r2SCAN+rVV10 predicts that the removal of one surface atom as SiF4(g) on α-quartz SiO2(0001) with 9.7 F per nm², after replacing 2.8 O per nm² by 2 F each (1.44 nm² cell) (remark: not checked against measurements; an upper bound) has an E_removal (easiest site found, any ligands from the surface) of 1.88 eV.

HISS gives Ti on Hf's site next to interstitial N in monoclinic HfO2 (P21/c) (net spin 1 μB at charge 0 and 0 μB at charge -1) (remark: one charge is never the lowest (negative U); such values missed their lab check) a ΔE_rel at q = 0, initial geometry q = -1 of 1.60 eV, a Huang-Rhys parameter for charge state 0, from the relaxed geometry of charge state -1 of 47, an effective vibrational energy ħΩ of the charge 0 state along the 0/-1 configuration coordinate of 30 meV, a ΔE_rel at q = -1, initial geometry q = 0 of 1.64 eV, a Huang-Rhys parameter for charge state -1, from the relaxed geometry of charge state 0 of 42 and an effective vibrational energy ħΩ of the charge -1 state along the 0/-1 configuration coordinate of 35 meV.